Q: What does DFT-r2SCAN give for a slab model of the (001) surface of InAg₅Au₆ (approximately 12 Å in thickness, {110}-oriented in the parent tetragonal frame, mercury in place of the outermost gold) (remark: doubtful)?
A: The density of states within about 0.2 eV of the Fermi level is 0.292 states/eV per atom.

Q: What does DFT-HSE06 give for the (100) Fe₄HfGe₂ surface in P4₂/mnm, #136 (10.4 Å thin film)?
A: The density of states within about 0.2 eV of the Fermi level is 0.286 states/eV per atom, the spin polarisation near the Fermi level is -4.64 % and the largest spin moment on one atom is 3.197 μB.

Q: What does OFR2 give for Nb₂Hf₂C₃ in C2/m, #12?
A: The density of states within about 0.2 eV of the Fermi level is 0.311 states/eV per atom.

Q: What does DFT-r2SCAN give for the (112̄0) InHf₆N surface in R3̄, #148 (4.2 Å thin film)?
A: The density of states within about 0.2 eV of the Fermi level is 0.946 states/eV per atom.

Task: estimate the DFT-PBEsol result for the (101) ZnPdLa₄ surface in P4/mcc, #124 (9.3 Å thin film).
Answer: density of states within about 0.2 eV of the Fermi level 1.360 states/eV per atom

Task: estimate the DFT-HSE06 result for SrIn2Bi in Pmmn.
Answer: density of states within about 0.2 eV of the Fermi level 0.281 states/eV per atom

Q: What does DFT-PBEsol give for the (010) Sc₅As₄Se surface in Immm, #71 (5.4 Å thin film)?
A: The density of states within about 0.2 eV of the Fermi level is 0.358 states/eV per atom.

Q: What does rMS-RPBEl give for Sn₂IrRhBa in I4̄m2, #119?
A: The density of states within about 0.2 eV of the Fermi level is 0.380 states/eV per atom.